Simulation summary

- Sn8Si7C in No. 1: AM05 average DOS within approximately ±0.4 eV of the Fermi level 0.162 states/eV per atom
- Zr2HfScN4 in No. 10, C(i)⁰, 32 atoms per supercell: r2SCAN+SOC average DOS within approximately ±0.4 eV of the Fermi level 0.248 states/eV per atom
- L21 AlCo2Ta, Sn(Al), 1/8 substitution: SCAN+rVV10 average DOS within approximately ±0.4 eV of the Fermi level 0.178 states/eV per atom, electron spin polarization in an energy window around E_F 98.07 %, total spin magnetic moment of the cell 17 μB, highest spin moment of any atom 1.214 μB
- Al2Cu2NiRhHf2 in No. 115, Hf(Ni)⁰, 32 atoms per supercell: HSE06 average DOS within approximately ±0.4 eV of the Fermi level 0.468 states/eV per atom
- gupeiite (Fe3Si), Cd(Fe) (next to 8 Fe), 1/24 substitution: PBEsol average DOS within approximately ±0.4 eV of the Fermi level 1.013 states/eV per atom, electron spin polarization in an energy window around E_F 14.21 %, highest spin moment of any atom 2.506 μB
- AlGa3N2P2 in No. 1: PBEsol (remark: doubtful: it relaxed to a cell whose proportions differ from the given one's by over 8%) average DOS within approximately ±0.4 eV of the Fermi level 0.060 states/eV per atom
- Sc2Y3Sb3 in No. 193, Lu(Y), 1/12 substitution: r2SCAN average DOS within approximately ±0.4 eV of the Fermi level 0.757 states/eV per atom
- Sn3Pd2PtY3 in No. 157, Pt(Pd)⁰, 27 atoms per supercell: HSEsol average DOS within approximately ±0.4 eV of the Fermi level 0.290 states/eV per atom
- AgPd3La2Ge4 in No. 21: HSE12s average DOS within approximately ±0.4 eV of the Fermi level 0.392 states/eV per atom
- TiZrHf4N6 in No. 143: WC average DOS within approximately ±0.4 eV of the Fermi level 0.277 states/eV per atom
- AlAg2CaS4 in No. 121, V(Al)⁰, 32 atoms per supercell: SCAN average DOS within approximately ±0.4 eV of the Fermi level 0.321 states/eV per atom
- Co2HfP2 in No. 164, V(Co)⁰, 30 atoms per supercell: r2SCAN+rVV10 average DOS within approximately ±0.4 eV of the Fermi level 0.664 states/eV per atom
- MoZrHfN3 in No. 186, Sn(Mo), 1/8 substitution: N12 average DOS within approximately ±0.4 eV of the Fermi level 0.474 states/eV per atom
- cubic V3Si, Cr(Si), 1/8 substitution: r2SCAN average DOS within approximately ±0.4 eV of the Fermi level 1.090 states/eV per atom
- Zr4N5 in No. 12: HSE06 average DOS within approximately ±0.4 eV of the Fermi level 0.176 states/eV per atom
- SnAu4Y in No. 123: PBEsol average DOS within approximately ±0.4 eV of the Fermi level 0.347 states/eV per atom
- GaAl3Co2 in No. 224: SCAN average DOS within approximately ±0.4 eV of the Fermi level 0.578 states/eV per atom
- NbVInC in P-3m1, Mo substituting for Nb, 1 in 8: HSE06 (remark: doubtful: the average over energy may be far from the value at the Fermi level itself, and can even change the other way) average DOS within approximately ±0.4 eV of the Fermi level 0.409 states/eV per atom
- PtCo3Fe3Mn in No. 99: r2SCAN (remark: not the ground state) average DOS within approximately ±0.4 eV of the Fermi level 0.782 states/eV per atom, electron spin polarization in an energy window around E_F -59.40 %, highest spin moment of any atom 3.491 μB
- ZnIrMg in No. 12: HSEsol average DOS within approximately ±0.4 eV of the Fermi level 0.402 states/eV per atom
- Ta3Nb4C7 in R-3m, P substituting for C (site 2 of 4), 14.3% P: PBEsol average DOS within approximately ±0.4 eV of the Fermi level 0.369 states/eV per atom
- SnLaMg in No. 129: HSE12s average DOS within approximately ±0.4 eV of the Fermi level 0.634 states/eV per atom
- Zr5Te4 in No. 87: MS2 average DOS within approximately ±0.4 eV of the Fermi level 0.654 states/eV per atom
- NiRuY2 in No. 225, V(Ru)⁰, 32 atoms per supercell: PBEsol average DOS within approximately ±0.4 eV of the Fermi level 0.600 states/eV per atom